First-principles data

According to LDA, a (10-10) film of BaGa5 (about 8 Å thick) has a work function of 4.17 eV. According to r²SCAN, a (110)-oriented slab of Pt-Ag-Zn compound PtAg3Zn4 (about 8 Å thick) (remark: doubtful) has a work function of 4.52 eV. According to GGA-PBEsol, a (001)-oriented slab of Sr-Ca-Au compound SrCa4Au2 (about 8 Å thick (on the ordered crystal's own axes), with Ba for the outermost Ca) has a work function of 2.29 eV. According to HISS, the (110) surface of Ti4Ru5Sn [P4/mmm] (8.7 Å film) has a work function of 4.53 eV.